Calculated properties

tetragonal CsHgBr₂Cl (P4/mmm) | r²SCAN+rVV10 | magnetic moment: 0.00 μB/atom
orthorhombic Hg₃Pd₂Ir₃Te₆ (Cmcm) | r2SCAN meta-GGA | magnetic moment: 0.00 μB/atom